Simulation summary

| formula | method | remark | result |
|---|---|---|---|
| the reaction SiF3* → SiF2* + F* on Si-terminated C54-TiSi2(111) | harmonic transition-state theory on rev-vdW-DF2 | this method missed its lab check on barriers | log10 k<sub>fwd</sub> (s⁻¹) at 200 °C 8.0; log10 k<sub>fwd</sub> (s⁻¹) at 300 °C 8.8; log10 k<sub>fwd</sub> (s⁻¹) at 400 °C 9.3; log10 of the reverse rate coefficient in s⁻¹ per surface site at 300 °C, for unit coverages of the reacting species 12.5 |
| dissociation of adsorbed HCHO into adsorbed HCO and an adsorbed H atom on Al-terminated γ-TiAl(110) | harmonic transition-state theory on RPBE//rev-vdW-DF2 | - | log10 k<sub>fwd</sub> (s⁻¹) at 200 °C 5.1; log10 k<sub>fwd</sub> (s⁻¹) at 300 °C 6.5; log10 k<sub>fwd</sub> (s⁻¹) at 400 °C 7.5; log10 of the reverse rate coefficient in s⁻¹ per surface site at 300 °C, for unit coverages of the reacting species 6.7; log10 of the fraction of gas-phase collisions with the surface that lead to reaction at 300 °C -0.9 |